{"formula": "graphite (0001)", "case": "one impact of a neutral 5 eV Ar atom, target at 0 K, bombarded at 60° to the normal, line of incidence 1.79 and 1.37 Å from two C atoms in the top surface plane", "xc": "r2SCAN molecular dynamics", "remark": "the total energy wasn't well conserved; one trajectory, not a mean", "maximum C recoil energy in the slab [eV]": 0.19}